With DFT-HSE06, we obtain for H at an interstitial site in amorphous InGaZnO₄ formed by cooling at 3 K/ps (168-atom supercell, sample 5, E_F at the CBM, referenced to ½H₂) (remark: a learned potential made the glass; not checked against measurements) a formation energy of the energetically most favourable site, charge +1 of -0.83 eV and a minimum E_form over sites (q = -1, non-hydride structures omitted at q = -1) of 0.67 eV. With binary-encounter-Bethe (BEB) theory on Hartree-Fock orbitals with an ωB97M-V threshold, we obtain for gaseous Pt(MeCp)Me3 (name: trimethyl(methylcyclopentadienyl)platinum) (remark: not checked against measurements; Hartree-Fock's electronic state may differ from DFT's) a total electron-impact ionization cross section Q_ion(8 eV) of 0.0429 Å², a total electron-impact ionization cross section Q_ion(10 eV) of 0.948 Å², a total electron-impact ionization cross section Q_ion(12 eV) of 1.96 Å², a total electron-impact ionization cross section Q_ion(15 eV) of 4.43 Å², a total electron-impact ionization cross section Q_ion(20 eV) of 10.4 Å² and a total electron-impact ionization cross section Q_ion(30 eV) of 19.3 Å². With DFT-r2SCAN, we obtain for wurtzite AlN with Mg on 12.5% of the cation sites and Mo on 4.17% of the cation sites (stress-free, one quasi-random Al40Mg6Mo2N48 cell, lowest unconstrained path found for polarization reversal in 48 formula units) (remark: not checked against measurements) a ferroelectric switching energy barrier of 70.2 meV per formula unit. Calculations on the gas-phase dissociative electron attachment e⁻ + SeCl(NEtMe) → SeCl + NEtMe⁻ with CCSD(T)//ωB97X-D3(BJ) (remark: not checked against measurements) yield a thermochemical threshold at 0 K of 1.76 eV. With RPBE//r2SCAN+rVV10, we obtain for the vacancy left by removing a top Ga atom (originally bonded to 5 F) and 3 F on non-crystalline GaF₃ (1.39 nm² supercell) (remark: not checked against measurements; one site of one small amorphous model) a change in energy once the other metal atoms can change sites of 0.35 eV. With ωB97M-V/C-PCM//B3LYP-D4 with no outer waters, we obtain for the aqueous half-reaction [Ir(OH)3(H2O)3]⁺ + H⁺ + e⁻ ⇌ [Ir(OH)2(H2O)4]⁺ (remark: the same calculation in ωB97M-V/SMD missed its lab check) a standard electrode potential vs SHE of 1.15 V. Calculations on CO* dissociation to C* and O* on the Mo(110) surface in the presence of preadsorbed oxygen (10.7 atoms/nm²) (supercell area of 1.12 nm²) with rev-vdW-DF2 (remark: not checked against measurements; the layer has a lower arrangement that the search missed) yield an energy change of the surface reaction, each species adsorbed on its own of -1.48 eV. With r2SCAN+rVV10, we obtain for one Mo atom on free-standing pristine monolayer 1H-MoTe2 (at the transition state for passing through) a deformation energy, E_def, of the 2D sheet of 2.08 eV.